formula, system, functional, remark, result
a-HfO2 (6.7 OH/nm²) bearing O-MoO2Br* from O-H* + MoO2Br2 → O-MoO2Br* + HBr, "reaction MoO2Br* + H2 → MoHO2* + HBr, 1.19 nm² surface unit cell, gas-phase pressure of 10 Pa", transition-state theory on r2SCAN+rVV10, not checked against measurements; one patch of a glass that a learned potential made, Arrhenius activation energy of the reaction from the adsorbed state (250 °C) 1.16 eV; log10 of the prefactor of the reaction from the adsorbed state in s⁻¹ (250 °C) 10.2; log10 of the rate constant of the reaction from the adsorbed state in s⁻¹ (250 °C) -1.1; log10 of the reverse rate constant in s⁻¹ (250 °C) 11.6; Arrhenius activation energy of desorption of the gaseous product (250 °C) 0.41 eV; log10 of the prefactor of desorption of the gaseous product in s⁻¹ (250 °C) 15.3
bare Cu(111), "reaction [C4H9S]* + Cu(hfac)2 → hfac* + [C4H9S]Cu(hfac)* (Cu(hfac)2 = bis(hexafluoroacetylacetonato)copper) at a full inhibitor layer of butanethiol (bound by BuSH → C4H9S* + ½ H2; 6.1 per nm²), 1.48 nm² cell, gas at 10 Pa", transition-state theory on r2SCAN+rVV10, "not checked against measurements; a higher saddle may lie on the way; a surface atom is drawn up, over an unknown barrier; an inhibitor lifts off the surface, over an unknown barrier; from a constrained structure, not a true saddle; includes a rearrangement of the surface; the top may be a constrained point on the way into the layer; with estimated vibrations", "Arrhenius activation energy of the reaction from the adsorbed state (250 °C) 2.90 eV; log10 of the prefactor of the reaction from the adsorbed state in s⁻¹ (250 °C) 14.0; log10 of the rate constant of the reaction from the adsorbed state in s⁻¹ (250 °C) -13.9; log10 of the forward rate per site in s⁻¹, ignoring the reverse reaction (250 °C) -19.7"
wurtzite CoO(0001) with 5.7 bridging OH per nm² (a model of cobalt's native oxide), "reaction O-H* + HfCl4 → O-HfCl3* + HCl at a full inhibitor layer of butylphosphonic acid (bound by BuPO3H2 → PC4H10O3* + H*; 2.8 per nm²), less one molecule per cell,, 1.40 nm² cell, gas at 10 Pa", transition-state theory on r2SCAN+rVV10, "not checked against measurements; from a constrained structure, not a true saddle; with estimated vibrations", Arrhenius activation energy of the reaction from the adsorbed state (250 °C) 1.79 eV; log10 of the prefactor of the reaction from the adsorbed state in s⁻¹ (250 °C) 13.1; log10 of the rate constant of the reaction from the adsorbed state in s⁻¹ (250 °C) -4.1; log10 of the reaction probability per collision (250 °C) 0.0
clean (110) facet of W, "reaction HfCp2Cl2 → Hf(C5H5)2Cl* + Cl* (HfCp2Cl2 = dichlorobis(cyclopentadienyl)hafnium) at a full inhibitor layer of aniline (bound by aniline → C6H6N* + ½ H2; 2.7 per nm²), 1.48 nm² surface unit cell, gas-phase pressure of 10 Pa", transition-state theory on rev-vdW-DF2//r2SCAN+rVV10, "not checked against measurements; from a constrained structure, not a true saddle; the top may be a constrained point on the way into the layer; with estimated vibrations", "Arrhenius activation energy of the reaction from the adsorbed state (250 °C) 0.14 eV; log10 of the rate constant of the reaction from the adsorbed state in s⁻¹ (250 °C) 10.7; log10 of the reverse rate constant in s⁻¹ (250 °C) 11.3; log10 of the forward rate per site in s⁻¹, ignoring the reverse reaction (250 °C) 3.4"
bare C54-TiSi2(001) slab, "reaction [C2H5O]* + Hf(NMe2)4 → NMe2* + [C2H5O]Hf(NMe2)3 (Hf(NMe2)4 = tetrakis(dimethylamido)hafnium) at a full inhibitor layer of ethanol (bound by EtOH → C2H5O* + H*; 5.1 per nm²), 1.57 nm² surface unit cell, gas-phase pressure of 10 Pa", transition-state theory on optB88-vdW//r2SCAN+rVV10, "not checked against measurements; a surface atom is drawn up, over an unknown barrier; from a constrained structure, not a true saddle; includes a rearrangement of the surface; the slab has a lower form; the top may be a constrained point on the way into the layer; with estimated vibrations", Arrhenius activation energy of the reaction from the adsorbed state (250 °C) 0.77 eV; log10 of the rate constant of the reaction from the adsorbed state in s⁻¹ (250 °C) 0.7; log10 of the reaction probability per collision (250 °C) -12.0
a-Si3N4 with 4.3 NH2/nm² and 4.3 NH/nm², "reaction N-H* + Cu(dmap)2 → N-Cu(dmap)* + Hdmap (Cu(dmap)2 = bis(1-dimethylamino-2-propoxo)copper), 2.33 nm² surface unit cell, gas-phase pressure of 10 Pa", transition-state theory on r2SCAN+rVV10, this method missed its lab check on sticking probabilities; its edge-sharing tetrahedra may be unusually reactive; one patch of a glass that a learned potential made; the slab has a lower form, Arrhenius activation energy of the reaction from the adsorbed state (250 °C) 0.68 eV; log10 of the prefactor of the reaction from the adsorbed state in s⁻¹ (250 °C) 11.7; log10 of the rate constant of the reaction from the adsorbed state in s⁻¹ (250 °C) 5.2; log10 of the reverse rate constant in s⁻¹ (250 °C) 11.3; log10 of the reaction probability per collision (250 °C) -2.2
a-TiO2 (4.1 OH/nm²) bearing O-MoOCl3* from O-H* + MoOCl4 → O-MoOCl3* + HCl, "reaction MoOCl3* + H2 → MoHOCl2* + HCl, 1.46 nm² surface unit cell, gas-phase pressure of 10 Pa", transition-state theory on optB88-vdW//r2SCAN+rVV10, not checked against measurements; an unconfirmed saddle; one patch of a glass that a learned potential made; with estimated vibrations, Arrhenius activation energy of the reaction from the adsorbed state (250 °C) 0.75 eV; log10 of the rate constant of the reaction from the adsorbed state in s⁻¹ (250 °C) 4.2; log10 of the reverse rate constant in s⁻¹ (250 °C) 12.2; log10 of the reaction probability per collision (250 °C) -9.5
"Ru(0001)-(2×2)-O (0.25 ML, hcp sites)", "reaction Hf(NMe2)4 → C8H23HfN4* + H* (by C-H scission, on the surface's metal atoms; Hf(NMe2)4 = tetrakis(dimethylamido)hafnium) at a full inhibitor layer of (dimethylamino)trimethylsilane (bound by SiMe3(NMe2) → SiC3H9* + C2H6N*; 1.1 per nm²), less one molecule per cell,, 1.76 nm² surface unit cell, gas-phase pressure of 10 Pa", transition-state theory on optB88-vdW//r2SCAN+rVV10, not checked against measurements; with estimated vibrations, Arrhenius activation energy of the reaction from the adsorbed state (250 °C) 0.79 eV; log10 of the rate constant of the reaction from the adsorbed state in s⁻¹ (250 °C) 5.5; log10 of the reverse rate constant in s⁻¹ (250 °C) 6.3; log10 of the reaction probability per collision (250 °C) 0.0
a-Ta2O5 (4.7 OH/nm²) bearing O-MoOCl3* from O-H* + MoOCl4 → O-MoOCl3* + HCl, "reaction MoOCl3* + H2 → MoHOCl2* + HCl, 1.27 nm² surface unit cell, gas-phase pressure of 10 Pa", transition-state theory on optB88-vdW//r2SCAN+rVV10, not checked against measurements; a lower path may exist; one patch of a glass that a learned potential made; the precursor's own reaction is doubtful; the slab has a lower form, Arrhenius activation energy of the reaction from the adsorbed state (250 °C) 1.07 eV; log10 of the rate constant of the reaction from the adsorbed state in s⁻¹ (250 °C) 0.1; log10 of the reverse rate constant in s⁻¹ (250 °C) 8.6; log10 of the reaction probability per collision (250 °C) -12.8
0.50 ML O/Mo(110) in the (2×1) phase (3-fold hollow sites), "reaction [C4H9S]* + MoCl5 → Cl* + [C4H9S]MoCl4 at a full inhibitor layer of butanethiol (bound by BuSH → C4H9S* + ½ H2; 5.0 per nm²), 1.82 nm² surface unit cell, gas-phase pressure of 10 Pa", transition-state theory on rev-vdW-DF2//r2SCAN+rVV10, "not checked against measurements; an unconfirmed saddle; each molecule is taken to wait as the bound ion; the adsorbed precursor is ionized, so this holds only at about one per cell; with estimated vibrations", Arrhenius activation energy of the reaction from the adsorbed state (400 °C) 1.70 eV; log10 of the rate constant of the reaction from the adsorbed state in s⁻¹ (400 °C) -0.3
"SiO2 (amorphous, dried, strained exposed Si, 1.4 free OH/nm²)", "reaction Ru(EtCp)2 → RuC14H17* + H* (Ru(EtCp)2 = bis(ethylcyclopentadienyl)ruthenium) at a full inhibitor layer of butanethiol (bound by BuSH → C4H9S* + H*; 0.7 per nm²), 1.45 nm² surface unit cell, gas-phase pressure of 10 Pa", transition-state theory on ωB97M-V//r2SCAN+rVV10, "not checked against measurements; from a constrained structure, not a true saddle; one patch of a glass that a learned potential made; the slab has a lower form; with estimated vibrations", "Arrhenius activation energy of the reaction from the adsorbed state (250 °C) 2.29 eV; log10 of the rate constant of the reaction from the adsorbed state in s⁻¹ (250 °C) -11.0; log10 of the reverse rate constant in s⁻¹ (250 °C) 1.2; log10 of the forward rate per site in s⁻¹, ignoring the reverse reaction (250 °C) -15.9"
"bare cubic TaN(100), distorted", "reaction MoO2(acac)2 → C10H13MoO6* + H* (by C-H scission, on the surface's metal atoms; MoO2(acac)2 = bis(acetylacetonato)dioxomolybdenum), 1.54 nm² cell, gas at 10 Pa", transition-state theory on rev-vdW-DF2//r2SCAN+rVV10, this method missed its lab check on sticking probabilities; a structure isn't fully relaxed; crowded by its periodic images; its electronic state is in doubt; other bonds change too; the adsorbed molecule has a nearly broken bond; the ideal slab's distortion is peculiar to this cell, Arrhenius activation energy of the reaction from the adsorbed state (250 °C) 0.37 eV; log10 of the rate constant of the reaction from the adsorbed state in s⁻¹ (250 °C) 8.4
bare TiN(100), "reaction Co(CO)3(NO) → O* + C3CoNO3* at a full inhibitor layer of aniline (bound by aniline → C6H6N* + ½ H2; 4.5 per nm²), less one molecule per cell,, 1.78 nm² cell, gas at 10 Pa", transition-state theory on r2SCAN+rVV10, "not checked against measurements; from a constrained structure, not a true saddle; the top may be a constrained point on the way into the layer; with estimated vibrations", Arrhenius activation energy of the reaction from the adsorbed state (250 °C) 0.15 eV; log10 of the prefactor of the reaction from the adsorbed state in s⁻¹ (250 °C) 11.0; log10 of the rate constant of the reaction from the adsorbed state in s⁻¹ (250 °C) 9.6; log10 of the reverse rate constant in s⁻¹ (250 °C) -2.7; log10 of the reaction probability per collision (250 °C) -3.1
"Si0.5Ge0.5(100), with OH on each dimer's Si and H on its Ge, on alternate sides of the row", "reaction O-[C3H9Si]* + MoCl5 → O-MoCl4* + [C3H9Si]Cl at a full inhibitor layer of (dimethylamino)trimethylsilane (bound by SiMe3(NMe2) + H* → SiC3H9* + C2H7N; 3.3 per nm²), 1.22 nm² cell, gas at 10 Pa", transition-state theory on HSE06-D3(BJ)//r2SCAN+rVV10, "not checked against measurements; a higher saddle may lie on the way; an electron may have moved between the precursor and the surface; from a constrained structure, not a true saddle; its electronic state is in doubt; one random arrangement of the alloy; with estimated vibrations", Arrhenius activation energy of the reaction from the adsorbed state (400 °C) 3.69 eV; log10 of the rate constant of the reaction from the adsorbed state in s⁻¹ (400 °C) -14.8
"AlN(0001), with NH2 on three in four of the top Al atoms and NH3 on the rest, carrying the product of Mo(MeCp)(CO)2(NO) → Mo(MeCp)(CO)(NO)* + CO", "reaction Mo(MeCp)(CO)(NO)* + H2 → Mo(MeCp)(CO)(NO)(H2) (which leaves the surface), 1.00 nm² cell, gas at 10 Pa", transition-state theory on ωB97M-V//r2SCAN+rVV10, not checked against measurements; the polar slab has an unscreened field, Arrhenius activation energy of the reaction from the adsorbed state (250 °C) 0.89 eV; log10 of the rate constant of the reaction from the adsorbed state in s⁻¹ (250 °C) 2.6; log10 of the reverse rate constant in s⁻¹ (250 °C) 5.4; Arrhenius activation energy of desorption of the gaseous product (250 °C) 0.56 eV; log10 of the rate constant of desorption of the gaseous product in s⁻¹ (250 °C) 11.8; log10 of the reaction probability per collision (250 °C) -9.6
clean (111) facet of Pt, "reaction Ru(EtCp)(dmpd) → C14H19Ru* + H* (by C-H scission; Ru(EtCp)(dmpd) = (2,4-dimethylpentadienyl)(ethylcyclopentadienyl)ruthenium), 1.07 nm² surface unit cell, gas-phase pressure of 10 Pa", transition-state theory on r2SCAN+rVV10, this method missed its lab check on sticking probabilities; a higher saddle may lie on the way; crowded by its periodic images; its electronic state is in doubt; the adsorbed molecule has a nearly broken bond, Arrhenius activation energy of the reaction from the adsorbed state (250 °C) 0.84 eV; log10 of the prefactor of the reaction from the adsorbed state in s⁻¹ (250 °C) 13.7; log10 of the rate constant of the reaction from the adsorbed state in s⁻¹ (250 °C) 5.6
OH-terminated amorphous Al2O3 (7.2 OH nm⁻²), "reaction O-H* + InMe3 → O-InMe2* + CH4 (InMe3 = trimethylindium) at a full inhibitor layer of aniline (bound by aniline + OH* → C6H6N* + H2O; 4.5 per nm²), 1.11 nm² surface unit cell, gas-phase pressure of 10 Pa", transition-state theory on optB88-vdW//r2SCAN+rVV10, not checked against measurements; one patch of a glass that a learned potential made; the slab has a lower form; with estimated vibrations, Arrhenius activation energy of the reaction from the adsorbed state (250 °C) 1.46 eV; log10 of the rate constant of the reaction from the adsorbed state in s⁻¹ (250 °C) -5.0; log10 of the reverse rate constant in s⁻¹ (250 °C) 3.4; log10 of the reaction probability per collision (250 °C) -17.1
clean (111) facet of Rh, "reaction HfCl4 → HfCl4* (between the inhibitors) at a full inhibitor layer of (dimethylamino)trimethylsilane (bound by SiMe3(NMe2) → SiC5H14N* + ½ H2; 2.0 per nm²), 0.99 nm² surface unit cell, gas-phase pressure of 10 Pa", transition-state theory on r2SCAN+rVV10, "not checked against measurements; from a constrained structure, not a true saddle; r2SCAN+rVV10's magnetism here may be an artefact; the inhibitors move aside, over an unknown barrier; the top may be a constrained point on the way into the layer; with estimated vibrations", Arrhenius activation energy of the reaction from the adsorbed state (250 °C) 0.52 eV; log10 of the prefactor of the reaction from the adsorbed state in s⁻¹ (250 °C) 12.5; log10 of the rate constant of the reaction from the adsorbed state in s⁻¹ (250 °C) 7.5; log10 of the reverse rate constant in s⁻¹ (250 °C) -3.3; log10 of the reaction probability per collision (250 °C) -3.2
"hydroxylated wurtzite ZnO(0001), with 5.6 bridging OH per nm²", "reaction Ru(tmm)(CO)3 → RuC7H6O3* (in which the surface's O-H bond parts; Ru(tmm)(CO)3 = tricarbonyl(trimethylenemethane)ruthenium) at a full inhibitor layer of (dimethylamino)trimethylsilane (bound by SiMe3(NMe2) + H* → SiC3H9* + C2H7N; 2.8 per nm²), less one molecule per cell,, 1.44 nm² cell, gas at 10 Pa", transition-state theory on ωB97M-V//r2SCAN+rVV10, not checked against measurements; the polar slab has an unscreened field; with estimated vibrations, "Arrhenius activation energy of the reaction from the adsorbed state (250 °C) 0.86 eV; log10 of the rate constant of the reaction from the adsorbed state in s⁻¹ (250 °C) 3.7; log10 of the forward rate per site in s⁻¹, ignoring the reverse reaction (250 °C) -2.1"
clean (0001) facet of Co, "reaction C5H14NSi* + H2O → SiMe3(NMe2) + OH* at a full inhibitor layer of (dimethylamino)trimethylsilane (bound by SiMe3(NMe2) → SiC5H14N* + ½ H2; 2.0 per nm²), 1.47 nm² surface unit cell, gas-phase pressure of 10 Pa", transition-state theory on optB88-vdW//r2SCAN+rVV10, r2SCAN+rVV10 missed its lab check on layers' densities and losses, Arrhenius activation energy of the reaction from the adsorbed state (250 °C) 0.68 eV; log10 of the rate constant of the reaction from the adsorbed state in s⁻¹ (250 °C) 5.3; log10 of the reverse rate constant in s⁻¹ (250 °C) 1.0; Arrhenius activation energy of desorption of the gaseous product (250 °C) 0.91 eV; log10 of the rate constant of desorption of the gaseous product in s⁻¹ (250 °C) 8.6; log10 of the reaction probability per collision (250 °C) -5.9
Si(100)-2×1 fully covered by H–Si–Si–OH dimers with the same orientation along the row, "reaction O-H* + HfCl4 → O-HfCl3* + HCl at a full inhibitor layer of (dimethylamino)trimethylsilane (bound by SiMe3(NMe2) + H* → SiC3H9* + C2H7N; 3.4 per nm²), less one molecule per cell,, 1.18 nm² surface unit cell, gas-phase pressure of 10 Pa", transition-state theory on r2SCAN+rVV10, "not checked against measurements; from a constrained structure, not a true saddle; with estimated vibrations", Arrhenius activation energy of the reaction from the adsorbed state (250 °C) 1.01 eV; log10 of the prefactor of the reaction from the adsorbed state in s⁻¹ (250 °C) 13.1; log10 of the rate constant of the reaction from the adsorbed state in s⁻¹ (250 °C) 3.4; log10 of the reaction probability per collision (250 °C) -5.4
"hydroxylated hexagonal La2O3(0001), with 10.0 OH per nm²", "reaction Ru(tmm)(CO)3 → RuC7H6O3* (in which the surface's O-H bond parts; Ru(tmm)(CO)3 = tricarbonyl(trimethylenemethane)ruthenium) at a full inhibitor layer of aniline (bound by aniline + OH* → C6H6N* + H2O; 3.3 per nm²), 1.20 nm² cell, gas at 10 Pa", transition-state theory on ωB97M-V//r2SCAN+rVV10, "not checked against measurements; the inhibitors move aside, over an unknown barrier; the slab has a lower form; the surface has many forms, and lower ones may exist; with estimated vibrations", Arrhenius activation energy of the reaction from the adsorbed state (250 °C) 1.94 eV; log10 of the rate constant of the reaction from the adsorbed state in s⁻¹ (250 °C) -6.4; log10 of the reaction probability per collision (250 °C) -17.6
"non-crystalline RuO2 skin on Ru(0001) carrying 3.8 OH groups per nm² (native oxide of ruthenium, modelled)", "reaction O-H* + Ru(acac)3 → O-Ru(acac)2* + Hacac (Ru(acac)3 = tris(acetylacetonato)ruthenium), 1.57 nm² surface unit cell, gas-phase pressure of 10 Pa", transition-state theory on optB88-vdW//r2SCAN+rVV10, r2SCAN+rVV10 missed its lab check on sticking probabilities; its electronic state is in doubt; one patch of a glass that a learned potential made, Arrhenius activation energy of the reaction from the adsorbed state (250 °C) 1.10 eV; log10 of the rate constant of the reaction from the adsorbed state in s⁻¹ (250 °C) 2.4; log10 of the reverse rate constant in s⁻¹ (250 °C) 3.3; log10 of the reaction probability per collision (250 °C) -2.6
bare TiC(100), "reaction Ru(EtCp)2 → C14H17Ru* + H* (by C-H scission; Ru(EtCp)2 = bis(ethylcyclopentadienyl)ruthenium) at a full inhibitor layer of butanethiol (bound by BuSH → C4H9S* + H*; 2.5 per nm²), less one molecule per cell,, 1.21 nm² cell, gas at 10 Pa", transition-state theory on r2SCAN+rVV10, not checked against measurements; an unconfirmed saddle; with estimated vibrations, "Arrhenius activation energy of the reaction from the adsorbed state (250 °C) 2.11 eV; log10 of the prefactor of the reaction from the adsorbed state in s⁻¹ (250 °C) 13.1; log10 of the rate constant of the reaction from the adsorbed state in s⁻¹ (250 °C) -7.2; log10 of the reverse rate constant in s⁻¹ (250 °C) 3.7; log10 of the forward rate per site in s⁻¹, ignoring the reverse reaction (250 °C) -10.6"